r2SCAN predicts that In4PAsSb2 in R3m (at 1.5 GPa) has a unit cell dimension a of 4.401 Å, a c of 43.24 Å, a mass density of 5.554 g/cm³, a mean NN distance of 2.654 Å, a min. In–1NN distance of 2.551 Å and a longest center-to-vertex distance in the In coordination polyhedron of 2.810 Å. PBEsol predicts that MnGa2Se4 (manganese gallium selenide) in I-42m, no. 121 has a unit cell dimension a of 5.425 Å, a c of 11.36 Å, a mass density of 5.071 g/cm³ and a mean NN distance of 2.437 Å. r2SCAN gives CdBeSe2 in Cm, no. 8 (at 0.5 GPa) a unit cell dimension a of 13.03 Å, a lattice parameter b of 3.902 Å, a c of 7.045 Å, a mass density of 5.239 g/cm³, a mean NN distance of 2.336 Å and a min. Cd–1NN distance of 2.619 Å. r2SCAN gives TaSi in Pnma, no. 62 (-1% uniaxial strain along [001]) a unit cell dimension a of 6.420 Å, a lattice parameter b of 3.838 Å, a c of 4.902 Å, a mass density of 11.49 g/cm³, a mean NN distance of 2.484 Å and a min. Ta–1NN distance of 2.558 Å. r2SCAN predicts that ZrBa2Li2S5 in C2/m, no. 12 (-0.5% biaxial strain in the (001) plane) has a unit cell dimension a of 13.59 Å, a lattice parameter b of 4.008 Å, a c of 9.727 Å, a mass density of 3.839 g/cm³, a mean NN distance of 2.549 Å and a min. Zr–1NN distance of 2.535 Å. r2SCAN predicts that PdHf in P21/m, no. 11 has a unit cell dimension a of 3.298 Å, a lattice parameter b of 4.352 Å, a c of 5.421 Å, a mass density of 12.80 g/cm³, a mean NN distance of 2.768 Å and a mean nearest-neighbour (NN) distance of hafnium for a coordination number of 7 of 2.814 Å. HSE06+D3 predicts that CBrN in Pmmn (at 8 GPa) has a unit cell dimension a of 3.457 Å, a lattice parameter b of 5.034 Å, a c of 5.527 Å, a mass density of 3.657 g/cm³, a mean NN distance of 1.356 Å and a min. N–1NN distance of 1.154 Å. As measured, CBrN (Pmmn) at ambient pressure has a density of 2.015 g/cm³ (293 K). r2SCAN predicts that InTl3K2Br6 in C2, no. 5 (+1% biaxial strain in the (001) plane) has a unit cell dimension a of 8.214 Å, a lattice parameter b of 14.31 Å, a c of 8.037 Å, a mass density of 4.809 g/cm³, a mean NN distance of 3.307 Å and a min. Br–1NN distance of 3.292 Å.